DFT results

LDA predicts that Zn3CdMg2S6 (space group #157) (remark: doubtful: it includes the strain energy of another functional's geometry) has a mixing energy relative to MgZnS2 and CdZnS2 in the P3m1 structure of -1.781 meV per atom.